orthorhombic NiPt2Fe (Pmmm) | PBE | net magnetic moment 1.1 μB per atom
Pb2TiRuO6 (I4/m) | HSE06 | net magnetic moment 0.2 μB per atom
Cs2MnNiF6 (R3m) | r²SCAN | net magnetic moment 0.2 μB per atom [experiment: CsMn0.5Ni0.5F3 (alloy, 6H, P63/mmc): saturation moment per atom 0.088 μB (0 K)]
cubic Pt6GdLiO8 (Pm-3) | PBE+U | net magnetic moment 0.4 μB per atom
trigonal Ni2Co4FeMn (P3m1), +1% biaxial strain in the (0001) plane | LDA | net magnetic moment 1.0 μB per atom
kieserite-type H2NiSeO5 | PBE | net magnetic moment 0.2 μB per atom
orthorhombic NiPtFeMn (Pmmm), -1% biaxial strain in the (100) plane | PBEsol (remark: not the ground state) | net magnetic moment 1.4 μB per atom
cubic CoSe2 (Pa-3) | PBEsol | net magnetic moment 0.0 μB per atom
Ca3TiCAs2 (P-6m2) | PW91 | net magnetic moment 0.2 μB per atom
monoclinic Fe6GeO8 (Cc) | PBE+U | net magnetic moment 0.0 μB per atom
cubic RuCaO3 (Pm-3m), on the lattice of CaSnO3 | rSCAN | net magnetic moment 0.5 μB per atom
orthorhombic TiOHCl (Pmm2), +1.6% biaxial strain in the (001) plane | r²SCAN | net magnetic moment 0.5 μB per atom
orthorhombic Co3PtGe2Si2 (Amm2) | PBE | net magnetic moment 0.2 μB per atom
cubic Ni4N | r²SCAN | net magnetic moment 0.4 μB per atom
orthorhombic VYO3 (Imma), +2% uniaxial strain along [010], other dimensions held | PBEsol | net magnetic moment 0.4 μB per atom
Mg4MnO5 (R-3m), +1.6% uniaxial strain along [0001] | PBE | net magnetic moment 0.5 μB per atom
orthorhombic Pt2FeMn (Pmmm) | PBE (remark: not the ground state) | net magnetic moment 1.9 μB per atom
monoclinic TiCo2MnF10 (P2_1/c) | PBE+U | net magnetic moment 0.1 μB per atom
CoAg (R-3m), at 9 GPa | PBEsol | net magnetic moment 0.9 μB per atom
tetragonal Au3PtCo2Fe2 (P4mm) | PBE | net magnetic moment 1.2 μB per atom
La4Mn3CoSi4 (Pmm2) | PBEsol | net magnetic moment 0.3 μB per atom
tetragonal Pd6PtFe7 (P4/mmm), +1.5% biaxial strain in the (001) plane | PBEsol | net magnetic moment 1.6 μB per atom
cubic InNiAuMn (P-43m) | PBE | net magnetic moment 1.0 μB per atom
ilmenite-type TiMnO3, -1.5% biaxial strain in the (0001) plane | PBE+U | net magnetic moment 0.0 μB per atom
tetragonal Cr2MnO4 (I4_1/amd) | PBE+U | net magnetic moment 0.0 μB per atom [experiment: Cr2MnO4 (phase not stated): saturation moment per atom 0.171 μB (4.2 K, measured at 10 kOe)]
AgFe3F10 (Cc) | r²SCAN | net magnetic moment 0.0 μB per atom
VTe2, nanosheet | PBE | net magnetic moment 0.3 μB per atom
monoclinic Ni3Fe3C2 (C2) | PBE | net magnetic moment 0.8 μB per atom
monoclinic Co2Ba3Si4O14 (C2) | PBE+U | net magnetic moment 0.3 μB per atom
FeCo2Pd (P4mm), +3.6% biaxial strain in the (110) plane | PBE | net magnetic moment 1.6 μB per atom
monoclinic CuAg2Co (P2/m), +0.8% biaxial strain in the (010) plane | PBEsol | net magnetic moment 0.4 μB per atom
MnCl3, sheet, on the lattice of TiCl3 | HSE06 | net magnetic moment 1.0 μB per atom